| Compound | Space group | Case | Method | Result |
|---|---|---|---|---|
| CaGaNO | Pca2_1 | - | mBJ | CBM effective mass 0.42 m₀ |
| Mn5B2Ga | I4/mcm | - | GGA-PBEsol | net magnetic moment μ 0.82 μB/atom |
| FeGa3Ir2 | P4/mmm | at the lattice parameters of FeCo2Ga3 | HSE06 hybrid DFT | stiffness matrix element C33 570.2 GPa; stiffness matrix element C44 165.5 GPa; νH 0.307; longitudinal sound speed in the polycrystalline material 6.190 km s⁻¹; transverse acoustic velocity vT in polycrystalline form 3.265 km s⁻¹; elastic Debye temperature θD 477.0 K |
| N4Ti3V2 | C2/m | 4 GPa | HISS | calculated Eg 0.00 eV |